adsorbate-free W(110), C atom (bonded to H, 2 C and Ru, and to W of the surface; one of 2 alike) of intact adsorbed RuCp2, surface concentration Γ = 0.88 nm⁻² by RPBE ΔSCF on r2SCAN+rVV10 geometries (remark: its lab check passed, but had no case like this; partly dissociated, with a bond stretched by over 18%) => C 1s binding energy (referenced to the Fermi level, calibrated to one measured line) 284.34 eV
2H-AlN, Pt dopant on an Al site, net spin moment: 2 μB for charge +1, 3 μB for charge 0 by HISS (remark: such barriers missed their lab check, and real ones can be far lower) => Marcus-theory energy barrier to hole capture, initial charge 0 0.30 eV